| Compound | Space group | Case | Functional | Result |
|---|---|---|---|---|
| Sr4MgZn3 | Pmm2 | neutral Mg on the Sr site (next to 7 Zn), 32-atom cell | PBEsol | mean density of states in a window of roughly ±0.4 eV centred on E_F 0.869 states/eV per atom |
| MgFe6P4 | P-6m2 | As at the P position (6-fold site), 1 in 12 | vdW-DF-C09 | mean density of states in a window of roughly ±0.4 eV centred on E_F 1.065 states/eV per atom |
| Mg5Ni | P-62m | neutral Mg on the Ni site, 36-atom cell | MN12-SX | mean density of states in a window of roughly ±0.4 eV centred on E_F 0.321 states/eV per atom |
| CaAu7 | Fm-3m | neutral Au vacancy (next to 12 Au), 32-atom cell | MS-B86bl | mean density of states in a window of roughly ±0.4 eV centred on E_F 0.342 states/eV per atom |
| ScNi5 | P6/mmm | - | rSCAN | mean density of states in a window of roughly ±0.4 eV centred on E_F 0.907 states/eV per atom; spin polarization near E_F -49.16 %; largest on-site spin moment 0.494 μB |
| Al5N4As | Cm | Se at the N position (site 1 of 2), 1 in 12 | r²SCAN+SOC | mean density of states in a window of roughly ±0.4 eV centred on E_F 0.097 states/eV per atom |
| CaRuPd2Ga4 | R-3m | neutral Ca vacancy, 32-atom cell | TM | mean density of states in a window of roughly ±0.4 eV centred on E_F 0.403 states/eV per atom |
| W3CrB4 | P1 | Ga substituting for B (site 4 of 4), 1 in 16 | LDA | mean density of states in a window of roughly ±0.4 eV centred on E_F 0.431 states/eV per atom |
| Ti2Ag | I4/mmm | - | optB86b-vdW | mean density of states in a window of roughly ±0.4 eV centred on E_F 0.857 states/eV per atom |
| Ta2NbW3 | Cmmm | - | SCAN+rVV10 | mean density of states in a window of roughly ±0.4 eV centred on E_F 0.697 states/eV per atom |
| Ca3PtGa3Sn2 | P31m | Bi at the Sn position, 1 in 6 | HISS | mean density of states in a window of roughly ±0.4 eV centred on E_F 0.215 states/eV per atom |
| CrPt4Cu3 | C2/m | Ni substituting for Cu (next to 4 Cr and 8 Pt), 1 in 12 | r²SCAN | mean density of states in a window of roughly ±0.4 eV centred on E_F 0.658 states/eV per atom; total spin moment per cell 13.59 μB; largest on-site spin moment 2.989 μB |